Calculated properties

* SrCaTiSnO6 [Pmmm]: rSCAN (remark: doubtful) conduction-band effective mass 1.87 m₀
* Pb4HfZrSn2O12 [Amm2]: mBJ conduction-band effective mass 0.47 m₀
* Pb3SiGe2C6 [P31m]: PBE conduction-band effective mass 0.07 m₀
* As4S3Se3 [Cm], sheet, 1 layer: PBE+D3(BJ) conduction-band effective mass 0.15 m₀